Calculated properties

| compound | system | functional | remark | result |
|---|---|---|---|---|
| TiN (100), bare | bis(ethylbenzene)molybdenum adsorbed on a full inhibitor layer of butylphosphonic acid (bound by BuPO3H2 → PC4H10O3* + ½ H2; 5.6 per nm²), less one molecule per cell,, supercell area 1.78 nm², p_gas = 10 Pa | transition-state theory on r²SCAN+rVV10 | not checked against measurements; its electronic state is in doubt; with estimated vibrations | log10 of the equilibrium fractional coverage by the intact molecule at 250 °C, ignoring reactions -9.8 |
| amorphous Al2O3 surface bearing 7.2 OH groups per nm² | tetrakis(dimethylamido)hafnium adsorbed on a full inhibitor layer of acetylacetone (enol) (bound by Hacac + OH* → C5H7O2* + H2O; 3.6 per nm²), less one molecule per cell,, supercell area 1.11 nm², p_gas = 10 Pa | transition-state theory on optB88-vdW//r²SCAN+rVV10 | not checked against measurements; one patch of a glass that a learned potential made; the slab has a lower form; with estimated vibrations | log10 of the equilibrium fractional coverage by the intact molecule at 250 °C, ignoring reactions -5.8 |
| amorphous Si3N4 with 4.3 NH2 and 4.3 NH per nm² | tetrakis(dimethylamido)hafnium adsorbed on a full inhibitor layer of dichlorodimethylsilane (bound by SiMe2Cl2 + H* → SiC2H6Cl* + HCl; 2.6 per nm²), 1.16 nm² cell, gas at 10 Pa | transition-state theory on optB88-vdW//r²SCAN+rVV10 | not checked against measurements; one patch of a glass that a learned potential made; the slab has a lower form; with estimated vibrations | log10 of the equilibrium fractional coverage by the intact molecule at 250 °C, ignoring reactions -6.2 |
| pristine W(110) | (diisopropylamino)silane adsorbed on a full inhibitor layer of (dimethylamino)trimethylsilane (bound by SiMe3(NMe2) → SiC5H14N* + ½ H2; 2.0 per nm²), less one molecule per cell,, supercell area 1.48 nm², p_gas = 10 Pa | transition-state theory on r²SCAN+rVV10 | not checked against measurements; with estimated vibrations | log10 of the equilibrium fractional coverage by the intact molecule at 250 °C, ignoring reactions 0.0 |
| amorphous TiO2 surface bearing 4.1 OH groups per nm² | HfCl4 adsorbed on a full inhibitor layer of 3-hexyne (bound by hexyne + H* → C6H11*; 2.7 per nm²), supercell area 1.46 nm², p_gas = 10 Pa | transition-state theory on optB88-vdW//r²SCAN+rVV10 | not checked against measurements; one patch of a glass that a learned potential made; with estimated vibrations | log10 of the equilibrium fractional coverage by the intact molecule at 250 °C, ignoring reactions 0.0 |
| bare Ru(0001) | (ethylcyclopentadienyl)(pyrrolyl)ruthenium adsorbed on a full inhibitor layer of (dimethylamino)trimethylsilane (bound by SiMe3(NMe2) → SiC5H14N* + ½ H2; 1.9 per nm²), 1.57 nm² cell, gas at 10 Pa | transition-state theory on optB88-vdW//r²SCAN+rVV10 | not checked against measurements; with estimated vibrations | log10 of the equilibrium fractional coverage by the intact molecule at 250 °C, ignoring reactions -6.9 |
| pristine Mo(110) | GaCl3 adsorbed on a full inhibitor layer of aniline (bound by aniline → C6H6N* + ½ H2; 2.6 per nm²), supercell area 1.54 nm², p_gas = 10 Pa | transition-state theory on rev-vdW-DF2//r²SCAN+rVV10 | not checked against measurements; with estimated vibrations | log10 of the equilibrium fractional coverage by the intact molecule at 250 °C, ignoring reactions -1.1 |
| amorphous SiO2 surface bearing 4.1 OH groups per nm² | MoO2Cl2 adsorbed on a full inhibitor layer of butanoic acid (bound by nPrCOOH + OH* → C4H7O2* + H2O; 3.4 per nm²), less one molecule per cell,, supercell area 1.45 nm², p_gas = 10 Pa | transition-state theory on ωB97M-V//r²SCAN+rVV10 | not checked against measurements; one patch of a glass that a learned potential made; the slab has a lower form; with estimated vibrations | log10 of the equilibrium fractional coverage by the intact molecule at 400 °C, ignoring reactions -8.0 |
| pristine Cu(111) | tetrakis(dimethylamido)titanium adsorbed, supercell area 0.88 nm², p_gas = 10 Pa | transition-state theory on optB88-vdW//r²SCAN+rVV10 | not checked against measurements; crowded by its periodic images | log10 of the equilibrium fractional coverage by the intact molecule at 250 °C, ignoring reactions -6.8 |
| amorphous HfO2 with 6.7 OH per nm² | H2O adsorbed on a full inhibitor layer of chlorotrimethylsilane (bound by SiMe3Cl + H* → SiC3H9* + HCl; 2.5 per nm²), 1.19 nm² cell, gas at 10 Pa | transition-state theory on HSE06-D3(BJ)//r²SCAN+rVV10 | r2SCAN+rVV10 missed its lab check on layers' densities and losses; one patch of a glass that a learned potential made | log10 of the equilibrium fractional coverage by the intact molecule at 250 °C, ignoring reactions -4.3 |
| amorphous Ta2O5 with 4.7 OH per nm² | HfCl4 adsorbed, 1.27 nm² cell, gas at 10 Pa | transition-state theory on ωB97M-V//r²SCAN+rVV10 | not checked against measurements; one patch of a glass that a learned potential made; the slab has a lower form | log10 of the equilibrium fractional coverage by the intact molecule at 250 °C, ignoring reactions 0.0 |
| hydroxylated monoclinic ZrO2(-111), with 4.5 bridging OH per nm², carrying the product of O-H* + RuO4 → O-RuO3(OH)* | H2 adsorbed, supercell area 1.33 nm², p_gas = 10 Pa | transition-state theory on optB88-vdW//r²SCAN+rVV10 | not checked against measurements | log10 of the equilibrium fractional coverage by the intact molecule at 250 °C, ignoring reactions -8.3 |